DFT results

Calculations on the gas-phase dissociative ionization e⁻ + AlBr3(NHMe2) → AlBr3 + HNMe2⁺ + 2 e⁻ with ωB97M-V//ωB97X-D3(BJ) (remark: not checked against measurements) yield a thermodynamic energy threshold E_thr at 0 K of 10.02 eV. Calculations on a B atom occupying a Ge lattice site (B_Ge) in zinc blende Ge0.5Si0.5 (F-43m, no. 216) (ordered structure, -1 charge state) with HSE06 hybrid DFT yield a B-Si bond length (4 nearest Si atoms) of 2.10 angstrom and a radial force constant k_r between B and each of its 4 nearest Si neighbours of 6.1 eV/Å². Calculations on the elementary step *SiI2N(C(CH3)(NCH(CH3)2))(CH(CH3)2) → *iPr-amd + *SiI2 on NiSi(111) (Ni/Si-terminated) (iPr-amd: N,N'-diisopropylacetamidinate) with harmonic transition-state theory on RPBE//rev-vdW-DF2 (remark: the surface itself rearranges; a bond is so stretched that an adsorbate may be little more than its pieces; close to its periodic image, so may depend on the cell's size; further bonds break past the saddle) yield a log10 of the reverse rate constant in s⁻¹ at 300 °C, per site at unit coverages of -1.8. With r2SCAN meta-GGA, we obtain for an O atom (bonded to 1 In, 1 Ga and 2 Zn; to 1 In, 1 Ga and 1 Zn without the defect; 2.97 Å from the defect) at interstitial H (charge +1; as a hydroxyl; nearest metals Ga at 2.4 Å, In at 2.6 Å, Zn at 2.8 Å, Ga at 3.2 Å and Zn at 3.3 Å) in amorphous InGaZnO4 of low density (4.75 g/cm³) (remark: not checked against measurements; a learned potential made the glass; without the cell's charged background, about 0.2 eV higher per unit of positive charge; with the core hole its sign may differ) an O 1s XPS binding energy shift (initial-state approximation) referenced to the mean of all O sites in the defect-free film of 0.47 eV and an initial-state O 1s core-level binding energy shift relative to the same atom in the defect-free structure of 0.32 eV. With r2SCAN+rVV10, we obtain for (benzene)(1,3-cyclohexadiene)ruthenium adsorbed on a full inhibitor layer of acetylacetone (enol) (bound by Hacac → C5H7O2* + ½ H2; 2.5 per nm²), less one molecule per cell, on bare Ru(0001) (1.57 nm² cell) a closest approach of the molecule's H to any surface Ru atom of 2.39 angstrom, a z(Ru, precursor) − z(top heavy atom, undisturbed layer) of 2.2 angstrom and a sum of the Bader net atomic charges over the adsorbed molecule of 0.03 e. With r2SCAN + a Boltzmann size-effect model, we obtain for orthorhombic Au3In (Pmmn, no. 59) ((010) surface on top, current in-plane and orthogonal to [100], single-crystal, purely diffuse surfaces, a the shorter of the a and b axes) (remark: not checked against measurements; its bulk resistivity comes from a calculation that missed its lab check) a resistivity of a 5 nm wide square wire at 295 K of 31.9 uOhm cm, a resistivity of a 10 nm wide square wire at 295 K of 22.8 uOhm cm and a resistivity of a 20 nm wide square wire at 295 K of 17.7 uOhm cm. Calculations on the reaction Ir(EtCp)(chd)* → Ir(cyclo[C(CHCH3)CHCHCHCH])(chd)* + H* on Ir(111) precovered with 7.4 O per nm² (1.61 nm² cell, chd: 1,3-cyclohexadiene) with r2SCAN+rVV10//rev-vdW-DF2 (remark: the same calculation in rev-vdW-DF2 missed its lab check on clean surfaces' barriers; the barrier may be too high, as the path starts above the reactants' lowest state; it binds differently on the clean surface) yield a TS energy shift, covered minus clean surface, gas-referenced of 0.54 eV. With LAK + Landauer transport, we obtain for a symmetric Σ5 [001] tilt grain boundary on the (310) plane of CsCl-type RuAl containing Cl in place of Ru (1.18 solutes per nm² of boundary) (remark: the same calculation in r2SCAN missed its lab check on pure metals' clean boundaries) a change in specific resistance relative to the clean grain boundary of -0.2 fΩ m², a RA product of 2.36 fΩ m², an average reflection probability R of 75.5 % and a Landauer–Büttiker conductance per unit area of 0.3195 ×10¹⁵ S/m². Calculations on perovskite SrTiO3 with 4 Ca for Sr in 8 formula units (one quasi-random cell, (110) film clamped to the lattice of SrRuO3, space group P1, pseudocubic axes a ≤ b) with r2SCAN+rVV10 (remark: not checked against measurements; the perovskite cell's tilts and polarity may come from its cation order; functionals give different space groups; for one orientation of the dopants; omits the quantum motion that keeps real SrTiO3 non-polar; includes local shifts around the defects) yield a mean polar off-centring of titanium along the a axis of 0.028 angstrom, a mean Ti polar displacement ⟨u_b⟩ of 0.155 angstrom and an average c-axis polar displacement of titanium atoms of 0.020 angstrom. Calculations on one Al atom on free-standing monolayer 1H-MoS2 with two neighbouring empty S columns with r2SCAN+rVV10 (remark: not checked against measurements; leaving the opening costs more) yield a barrier to cross the sheet from its most stable binding site of 1.25 eV. Calculations on a free-standing (011) film of 8 cation layers cut from polar orthorhombic (Pca21) HfO2 (polar axis c, at +3% biaxial strain, bare, faces named by its polarization as cut) with r2SCAN+rVV10 (remark: not checked against measurements; the film left that phase as it relaxed, and what it became depends on the search; the k-mesh can miss a band edge) yield an ionisation energy E_I on the P+ side of 6.29 eV, an ionization energy of the negative polar surface of 6.29 eV, a depth of the conduction band minimum below the vacuum level of the positive polar face of 1.78 eV, an EA of the negatively polarized surface of 1.78 eV and a calculated electronic band gap (counting any surface states) of 4.5 eV. With rev-vdW-DF2, we obtain for single Au adatom on a freestanding 1T-HfS2 monolayer (remark: depends on the cell's size; such values missed their lab check) an acceptor ionization energy (0/−) of 1.34 eV, a (0/−) acceptor level below the conduction band of -0.12 eV and a defect level ε(0/-1) with respect to the vacuum level of -5.18 eV.